Simulation summary

With PBEsol, we obtain for Pb3SnSe2Te2 (No. 123) (uniaxial [110] strain of -1.5%) an energy relative to the unstrained structure of 3.102 meV per atom and a uniaxial stress (tension positive) of -2.219 GPa.
With rSCAN, we obtain for MnGaGe (No. 129) (ε_biax = +3.6% in the (001) plane, all other strains zero) (remark: doubtful) an energy relative to the unstrained structure of 2.467 meV per atom and a mean in-plane stress (negative in compression) of 1.911 GPa.